Computed values

Within r²SCAN, SrGeCrNbO6 (F-43m) (on the lattice of SrSnCrNbO6) is found to have a maximum site-projected spin moment of 2.759 μ_B. Within PW91, CeFeSi (P4/nmm) is found to have a maximum site-projected spin moment of 0.000 μ_B. Within LDA+U, La2BiNiO6 (P4/mmm) (remark: doubtful) is found to have a maximum site-projected spin moment of 1.714 μ_B. Within PBE+U, LaSbV$_{2}$O$_{8}$ (I$\bar{4}$m2, no. 119) is found to have a maximum site-projected spin moment of 0.000 μ_B.